According to r2SCAN meta-GGA, ScPt5Al2 (I4/mmm) has a dNN(Pt–Al) of 2.58 Å and a dNN(Sc–Pt) of 2.85 Å.
At the r2SCAN meta-GGA level, Rh3Si (Pnma, no. 62) shows a Bader volume averaged over Rh sites of 14.7 Å3 and a Bader volume averaged over Si sites of 9.2 Å3.
According to HSE06 hybrid DFT, Na2Te2O5 (C2/c) has a theoretical Eg of 4.09 eV.
According to r2SCAN meta-GGA, MgNi2PdN (P4/mmm) has a Ni NQCC (absolute value) of 15.7 MHz, a Ni NQR frequency ν_NQR (highest line) of 7.93 MHz, an EFG Vzz (N) of -0.08 ×10²¹ V/m², an EFG asymmetry (N) of 0.00, a N NQCC (absolute value) of 0.037 MHz and a N NQR frequency ν_NQR (highest line) of 0.028 MHz.